| Formula | Space group | Case | Method | ΔE vs. the undeformed cell [meV atom⁻¹] | Mean in-plane stress σ∥ (positive = tensile) [GPa] |
|---|---|---|---|---|---|
| Ca2SnGeSe4 | P2/m, #10 | biaxial ε∥ = -0.75%, (001) plane | DFT (LDA) | 0.738 | -0.656 |